DFT results

wurtzite BeO, W incorporated on the Be sublattice / DD-RSH-CAM / distance from the W atom to its nearest neighbour, O (charge -2): 1.84 Å / displacement of the W atom from the lattice site (charge -2): 0.49 Å / distance from the W atom to its nearest neighbour, O (charge -3): 1.91 Å / displacement of the W atom from the lattice site (charge -3): 0.35 Å / distance from the W atom to its nearest neighbour, O (charge -4): 2.02 Å / displacement of the W atom from the lattice site (charge -4): 0.31 Å